Computed values

Formula; Case; Theory; Remark; Result
amorphous In-Ga-Zn oxide (In:Ga:Zn = 2:3:1); metal atom (of those within 4 Å) whose 1s level changes most at an O vacancy (charge +2); LAK ΔSCF on r2SCAN geometries; "not checked against measurements; a learned potential made the glass; some sites include a lasting rearrangement of the glass"; "site-to-site variation (1σ) in the Ga 2p core-level shift across the 18 sites where the atom in question is Ga 0.37 eV; site-to-site variation (1σ) in the In 3d core-level shift across the 14 sites where the atom in question is In 0.37 eV; site-to-site variation (1σ) in the Zn 2p core-level shift across the 4 sites where the atom in question is Zn 0.42 eV"
amorphous Ga-Zn oxide (Ga:Zn = 2:1); nearest metal to an H on metal at an O vacancy holding one H (charge +1); HSE06 ΔSCF on r2SCAN geometries; "not checked against measurements; a learned potential made the glass; some sites include a lasting rearrangement of the glass"; site-to-site variation (1σ) in the Ga 2p core-level shift across the 23 sites where the atom in question is Ga 0.37 eV
In-Ga-O in the amorphous phase (In:Ga at. ratio 3:1); nearest metal to an H on metal at an O vacancy holding two H (charge +2); HSE06 ΔSCF on r2SCAN geometries; "not checked against measurements; a learned potential made the glass; some sites include a lasting rearrangement of the glass"; site-to-site variation (1σ) in the Ga 2p core-level shift across the 5 sites where the atom in question is Ga 0.29 eV